DFT results

trigonal MgSnCoF₆ (space group #149), (112̄0) face, 5.3 Å thick film; DFT-PBEsol; magnetization M 0.3 μB per atom
rock salt NpN, (001) face, 19.2 Å thick film; DFT (LDA); magnetization M 1.4 μB per atom
half-Heusler MnIrSn; DFT-PBEsol; magnetization M 1.1 μB per atom
Mn4PSbAs2 (space group Cm); DFT-PBEsol; magnetization M 0.8 μB per atom
trigonal CdCo₂F₆ (space group #162), (112̄0) face, 10.3 Å thick film; HISS; magnetization M 0.7 μB per atom
CoNi₃Cu₂, (0001) film, ~12 Å thick, outermost Ni replaced by Pt; DFT-r2SCAN; magnetization M 0.5 μB per atom
monoclinic TiWCo₂Si₄ (space group #10); EV93; magnetization M 0.0 μB per atom
tetragonal Rb₂VF₂Br₄ (space group #139), (100) face, 11.2 Å thick film; DFT-PBEsol; magnetization M 0.1 μB per atom
hexagonal ZrFe₆Ge₆ (space group #191), (101̄1) face, 3.8 Å thick film; DFT-PBEsol (remark: not the ground state); magnetization M 0.8 μB per atom
CsGdTe4 (space group P4/nbm), (100) surface, 6.8 Å film; PBEsol+U+SOC; magnetization M 1.2 μB per atom
rock salt USb; DFT (LDA); magnetization M 1.2 μB per atom
triclinic CrAu₈Ag₂ (space group #2), (100) face, 9.8 Å thick film; rMS-RPBEl (remark: not the ground state); magnetization M 0.4 μB per atom
TiVO4, (010) film, about 8 Å thick ({100} on the underlying tetragonal axes), with S for the outermost O; HSE03; magnetization M 0.2 μB per atom
cubic Mn₂IrSi (space group #216), (110) face, 4.1 Å thick film; DFT-PBEsol; magnetization M 1.9 μB per atom
cotunnite-type MnF₂, (001) face, 3.4 Å thick film; HSEsol (remark: not the ground state); magnetization M 1.7 μB per atom
triclinic Mg₂CuAs₂O₈ (space group #2), (001) face, 12.4 Å thick film; DFT-HSE06; magnetization M 0.1 μB per atom